DFT results

Crystal & Space group & Case & Theory & Remark & Gallium-69 hyperfine parameter along the principal axis of weakest coupling [MHz] & Intermediate-magnitude principal value of the ⁶⁹Ga hyperfine tensor [MHz] & Largest-magnitude principal value of the ⁶⁹Ga hyperfine tensor [MHz] \\
\hline
wurtzite GaN & P6$_3$mc, #186 & defect pair of lithium in an interstitial position and iron replacing gallium, charge +1, spin 5/2, about Cs symmetry, nucleus: Ga with 4 N at 1.94 to 1.95 Å, 3.19 Å from the atom with the most spin, mean of 2 alike, the higher in isotropic coupling's size of 2 such & HSE & the isotropic part lacks core polarization & 4.84 & 5.63 & 8.16 \\
monoclinic Ga$_2$O$_3$ & - & defect pair of magnesium replacing gallium and carbon replacing oxygen, charge 0, spin 1/2, on the O site with 3 Ga at a mean 1.91 Å and the Ga site with 6 O at a mean 2.00 Å, about C1 symmetry, nucleus: Ga with 5 O at 1.97 to 2.08 Å and 1 C at 2.02 Å, 2.02 Å from the atom with the most spin & HSE & the isotropic part lacks core polarization & -28.7 & -47.8 & -51.6 \\